formula & symmetry & case & theory & result & experimental value \\
\hline
CrSi2 & P6422 & -2.4% uniaxial strain along [0001] & PET-MAD-S 1.6 (machine-learned potential) & elastic strain energy 7.707 meV per atom; axial stress under uniaxial loading (tensile positive) -9.215 GPa & - \\
fcc nickel & - & ↑↓↑↓ spin stacking of (111) planes & DFT (LDA) & net magnetization 0.00 μB per atom & Ni (fcc, Fm-3m): saturation moment per atom = 0.6 μB \\
LiC & Immm & - & PW91 & calculated minimum direct band gap 3.501 eV & - \\
HfZrO4 & P4/mmm & at 4 GPa & DFT (PBE) & a 3.584 angstrom; length of lattice vector c 5.069 angstrom; calculated density 8.512 g/cc; average nearest-neighbor distance 2.191 angstrom; shortest bond length from Zr to its first coordination sphere 2.201 angstrom; maximum first-shell bond length around zirconium 2.201 angstrom & - \\
cobalt(II) oxide & I$\bar{4}$m2, No. 119 & applied [110]–[001] shear of +3.6% & PBEsol+U & net magnetization 0.00 μB per atom & - \\
sarcopside-type Ni$_{3}$P$_{2}$O$_{8}$ & - & +3% strain applied along the [010] axis & LDA+U & maximum local spin moment 1.729 μ_B & - \\
CoAlCu$_{2}$ & P4mm, No. 99 & at the lattice parameters of CoNiCu$_{2}$ & DFT (PBE) & net magnetization 0.14 μB per atom & - \\
Li$_{2}$PdH$_{4}$ & I4/mmm, No. 139 & -1.5% isotropic strain within the (001) plane & DFT (PBE) & static relative permittivity 9.6 & - \\